Calculated properties

formula & case & method & remark & Bader effective charge of molybdenum in the ground state [e] & final-state Bader charge of Mo, including the core-hole charge [e] \\
\hline
bare Mo(110) & surface Mo atom (bonded to H and 10 Mo, and to Si of the adsorbate; level with the adsorbate-free surface's top heavy atom; one of 3 alike) beside intact adsorbed SiH4, coverage 0.89 per nm² & r²SCAN on r²SCAN+rVV10 geometries & partly dissociated, with a bond stretched by over 18%; at best metastable, as a reacted form is lower & 0.14 & -0.35 \\